Calculated properties

According to r²SCAN, Ba3La in P-6m2, no. 187 has a number of 5p electrons per barium atom in filled states of 6.0, a Ba 5p-band center vs. EF (occupied states) of -14.54 eV, a number of 5d electrons per lanthanum atom in filled states of 2.4, a La 5d-band center vs. EF (occupied states) of -0.83 eV, a number of 4f electrons per lanthanum atom in filled states of 0.1 and a La 4f-band center vs. EF (occupied states) of -0.57 eV.

According to r²SCAN, BaMgO2 in P4/nmm, no. 129 has a number of 5p electrons per barium atom in filled states of 5.9, a mean energy of the filled barium 5p states measured from the valence band edge of -10.99 eV, a number of 2p electrons per oxygen atom in filled states of 5.5 and a mean energy of the filled oxygen 2p states measured from the valence band edge of -1.33 eV.

According to r²SCAN, ZrFeGe2 in Pbam has a number of 4d electrons per zirconium atom in filled states of 3.2, a Zr 4d-band center vs. EF (occupied states) of -2.54 eV, a number of 3d electrons per iron atom in filled states of 6.8, a Fe 3d-band center vs. EF (occupied states) of -2.66 eV, a number of 4s electrons per germanium atom in filled states of 1.4 and a Ge 4s-band center vs. EF (occupied states) of -9.08 eV.

According to r²SCAN+U, CoGaRhO4 in P4122 has a number of 3d electrons per cobalt atom in filled states of 7.2, a mean energy of the filled cobalt 3d states measured from the valence band edge of -3.41 eV, a number of 4s electrons per gallium atom in filled states of 0.5, a mean energy of the filled gallium 4s states measured from the valence band edge of -6.76 eV, a number of 4p electrons per gallium atom in filled states of 0.7 and a mean energy of the filled gallium 4p states measured from the valence band edge of -5.53 eV.

According to r²SCAN, Mn3Ni12Sb in P4/mmm, no. 123 has a number of 5p electrons per antimony atom in filled states of 3.6 and a Sb 5p-band center vs. EF (occupied states) of -5.44 eV.

At the r²SCAN level, Ce3Si6N11 in P4bm shows a number of 2p electrons per nitrogen atom in filled states of 4.4 and a mean energy of the filled nitrogen 2p states measured from the valence band edge of -4.97 eV.

According to r²SCAN, Ce5Cm3N8 in R-3m, no. 166 has an occupation number n_5f per Cm atom of 7.1, a band center ε_5f − EF of occupied Cm states of -2.99 eV, a number of 2p electrons per nitrogen atom in filled states of 3.9 and a N 2p-band center vs. EF (occupied states) of -2.94 eV.

At the r²SCAN level, ordered Sr0.5Ca0.5MgSn in P-3m1, no. 164 shows a number of 5s electrons per tin atom in filled states of 1.7, a Sn 5s-band center vs. EF (occupied states) of -7.56 eV, a number of 5p electrons per tin atom in filled states of 4.5 and a Sn 5p-band center vs. EF (occupied states) of -2.07 eV.

According to r²SCAN+rVV10, NdPdBi in F-43m has a number of 5d electrons per neodymium atom in filled states of 2.2, a mean energy of the filled neodymium 5d states measured from the valence band edge of -2.58 eV, a number of 4d electrons per palladium atom in filled states of 9.3, a mean energy of the filled palladium 4d states measured from the valence band edge of -3.48 eV, a number of 6s electrons per bismuth atom in filled states of 1.6 and a mean energy of the filled bismuth 6s states measured from the valence band edge of -11.26 eV.

According to r²SCAN+rVV10, C24H38N6O4P2PdS4 in P-1, no. 2 has a number of 2p electrons per carbon atom in filled states of 2.8, a mean energy of the filled carbon 2p states measured from the valence band edge of -5.20 eV, a number of 3p electrons per phosphorus atom in filled states of 1.4, a mean energy of the filled phosphorus 3p states measured from the valence band edge of -6.97 eV, a number of 2p electrons per oxygen atom in filled states of 4.6 and a mean energy of the filled oxygen 2p states measured from the valence band edge of -4.98 eV.

According to r²SCAN, Ti3Ga2Al3 in Pmmm has a number of 3d electrons per titanium atom in filled states of 3.0, a Ti 3d-band center vs. EF (occupied states) of -1.59 eV, a number of 4s electrons per gallium atom in filled states of 1.1, a Ga 4s-band center vs. EF (occupied states) of -7.05 eV, a number of 4p electrons per gallium atom in filled states of 2.4 and a Ga 4p-band center vs. EF (occupied states) of -3.44 eV.

At the r²SCAN level, La2Fe2Ga2C in C2/m, no. 12 shows a number of 4s electrons per gallium atom in filled states of 1.2, a Ga 4s-band center vs. EF (occupied states) of -6.27 eV, a number of 4p electrons per gallium atom in filled states of 2.4, a Ga 4p-band center vs. EF (occupied states) of -1.84 eV, a number of 2p electrons per carbon atom in filled states of 3.2 and a C 2p-band center vs. EF (occupied states) of -3.14 eV.